{"formula": "zinc-blende GaAs", "sg": "F-43m", "case": "Be on Ga's site next to Se on As's site, charge 0", "xc": "r²SCAN", "mean Bader charge on 3 As atoms at 2.9 Å from the defect centre [e]": -0.93, "mean Bader charge on 3 Ga atoms at 3.2 Å from the defect centre [e]": 0.72, "mean Bader charge on 5 Ga atoms at 4.1 Å from the defect centre [e]": 0.66, "mean Bader charge on 3 Ga atoms at 4.9 Å from the defect centre [e]": 0.67, "mean Bader charge on 2 As atoms at 5.1 Å from the defect centre [e]": -0.67}
{"formula": "CuAu-I ordered InGaAs2", "sg": "P-4m2", "case": "Zn on Ga's site next to a vacancy of As, In and Ga in alternate (001) planes (the real alloy is mostly random), charge +2", "xc": "r²SCAN", "mean Bader charge on 4 As atoms at 4.4 Å from the defect centre [e]": -0.68, "mean Bader charge on 2 In atoms at 5.0 Å from the defect centre [e]": 0.70, "Bader effective charge of an individual Ga atom at a distance of 5.0 Å from the defect center [e]": 0.68, "mean Bader charge on 2 As atoms at 5.7 Å from the defect centre [e]": -0.68}